Computed values

1. Heusler Co<sub>2</sub>MnSi [Fm-3m, #225], +2% isotropic strain within the (111) plane: r2SCAN D(E) averaged from about 0.2 eV below to about 0.2 eV above E<sub>F</sub> 0.292 states/eV per atom, average Fermi velocity 5.518 10⁵ m/s, degree of spin polarisation around E<sub>F</sub> 95.55 %, max. atomic spin moment m<sub>s</sub> 3.191 μ_B, ΔE vs. the undeformed cell 13.38 meV per atom, half-trace of the in-plane stress tensor (compression negative) 9.456 GPa [expt.: unstrained Co2MnSi (L21, Fm-3m): ordered moment 3.6 μB (for Mn)]